| Compound | Space group | Functional | Bulk modulus K [GPa] |
|---|---|---|---|
| Sc2Te2Se | R-3m | r2SCAN+rVV10 | 33 |
| Na2ScInS4 | R-3m | r2SCAN meta-GGA | 55 |
| BaAl2Ge2 | I4/mmm | DFT (PBEsol) | 50 |
| Pb2PoTe | Fd-3m | r2SCAN+rVV10 | 43 |
| Ba2In3GaP4 | P3m1 | r2SCAN+rVV10 | 57 |
| Cu3Rh4O8 | R-3m | r2SCAN meta-GGA | 155 |
| Ag3Cu5O4 | C2/m | r2SCAN+U | 85 |
| Ru2Ir2BeSi2 | Pnma | DFT (PBEsol) | 278 |